Calculated properties

Task: estimate the r²SCAN result for V_P[0] (site 3 of 5) in In₄Ga₂P₅As (Cm, #8) (36-atom host supercell).
Answer: mean outward relaxation of the nearest neighbours around the defect -0.284 Å and displacement d_max of the most displaced host atom 0.595 Å

Q: What does r²SCAN give for ordered Zr₀.₇₅Ti₀.₂₅FeH (Fmm2, #42) (remark: doubtful)?
A: The mean nearest-neighbour distance is 1.916 Å, the lattice constant a is 6.384 Å, the length of lattice vector b is 9.175 Å, the unit cell dimension c is 9.246 Å, the average distance from Ti to its 4 nearest neighbors is 2.261 Å and the average distance from Zr to its 4 nearest neighbors is 2.308 Å.

Q: What does r²SCAN give for the HfTaGe(101) surface (P4/nmm, #129) (10.2-Å-thick slab)?
A: The γ_surf is 2.86 J/m2.

Task: estimate the HSE result for the (11-20) surface of CaZnGe (P63/mmc) (4.2 Å film) (remark: doubtful: it includes the strain energy of another functional's geometry).
Answer: γ_surf 0.98 J/m2

Q: What does HSE give for Sc₂Ag₂SnS₆ (C2/m, #12)?
A: The theoretical widest gap in the density of states around EF is 1.503 eV and the theoretical highest occupied to lowest unoccupied eigenvalue gap is 1.503 eV.

Q: What does PBEsol+DMFT give for S_N (site 1 of 3) in SrMg₂CrN₄ (Pmn2₁, #31) (substitution level 1/16)?
A: The maximum long-time d-shell magnetic moment in the paramagnetic phase is 0.934 μ_B and the maximum equal-time d-shell moment is 1.873 μ_B.

Task: estimate the r²SCAN result for Y₃Sc₅C₂N₂S₄ (Cm, #8).
Answer: formation enthalpy -1.86 eV/atom

Task: estimate the rev-vdW-DF2 result for AlB₃N₂P₂ (Cm, #8).
Answer: lowest photon energy hν with α ≥ 10 μm⁻¹ 2.367 eV, reflectance at 589 nm 29.19 %, refractive index at a wavelength of 589 nm 3.349, extinction coefficient k at 589 nm 0.066, refractive index at a wavelength of 193 nm 2.584 and extinction coefficient k at 193 nm 1.781